Computed values

Compound  Symmetry  System  Method  Remark  Result  expt.
Zr₃Co₈Cu  R3m  -  r²SCAN  -  mean atomic volume 13.3 Å^3/atom  -
lithium zinc germanate(032) surface  Pc  -  r2SCAN+rVV10  may be polar  γ_surf 1.13 J m-2  -
MgMo₂O₄  Fd3̄m  temperature: 300  Boltzmann equation in r2SCAN+U  without scattering by spins  average κ_lat (r2SCAN+U, 300 K) 17.62 W/(m·K); κ_lat along the lowest-conductivity axis (T = 300 K, BTE, r²SCAN+U) 16.93 W/(m·K); ratio of maximum to minimum directional lattice thermal conductivity at 300 K from the Boltzmann transport equation with r2SCAN+U 1.12  -
Cu₂Ga₂SeS₃  C2  -  r²SCAN  -  EPC constant λ at a p-type doping level of 0.1 holes/atom (r2SCAN) 0.22; logarithmic average phonon frequency ω_log at 0.1 holes per atom in r2SCAN 15.2 meV; T_c (anisotropic, r2SCAN, 0.1 holes/atom) 0.0 K; SC transition temperature (r2SCAN, hole-doped, 0.1 h⁺/atom) 0.0 K  -
Cs₂Mg₃SnP₄  Cm  -  HSEsol  -  calculated minimum vertical gap between the valence and conduction bands 0.77 eV; calculated band gap including spin-orbit coupling 0.76 eV; volumetric mass density 3.55 g/cm³; signed distance to the hull of all other phases (positive above) 13 meV/atom  -
Cu2InBS4  I-4  -  HSE  -  calculated minimum vertical gap between the valence and conduction bands 2.50 eV; calculated band gap including spin-orbit coupling 2.45 eV; volumetric mass density 4.47 g/cm³; signed distance to the hull of all other phases (positive above) 23 meV/atom  -
AlWO₄  C2/m  -  r2SCAN+U  -  four-phonon scattering fraction for heat-carrying modes at 300 K from the Boltzmann transport equation with r2SCAN+U 2.4 %  -
Mg2GeO4  Pnma  -  HSE  -  calculated band-gap energy 5.47 eV  Mg2GeO4 (spinel, Fd-3m): optical gap 5.1 eV (film, spectroscopic ellipsometry)
Sr₂Cu₃O₅  Cmmm  -  r2SCAN+U with independent particles and r2SCAN+U's gap, at long wavelengths  -  independent-particle birefringence Δn in the long-wavelength limit 0.885; long-wavelength refractive index (IPA) 2.50  -
Heusler ScPt₂Al  -  -  r²SCAN  -  calculated band-gap energy 0.00 eV  -
Sc₃InS₆  C2/c  temperature: 300  Boltzmann equation in r2SCAN+rVV10  -  r2SCAN BTE lattice thermal conductivity at 300 K, averaged over x, y and z 2.53 W/(m·K); lattice contribution to the thermal conductivity along the least conducting axis at 300 K, calculated by solving the BTE with the r²SCAN functional 2.32 W/(m·K); highest-to-lowest directional ratio of lattice thermal conductivity κ_l at 300 K obtained by solving the BTE with r2SCAN force constants 1.19; mean fractional phonon linewidth at T = 300 K from r²SCAN Boltzmann transport calculations 2.23 %; fraction of the phonon thermal conductivity carried by interband tunneling at 300 K (r2SCAN BTE) 13.41 %  -
HfTi3C4  Cmmm  (010) surface  r²SCAN  -  γ_surf 1.78 J m-2  -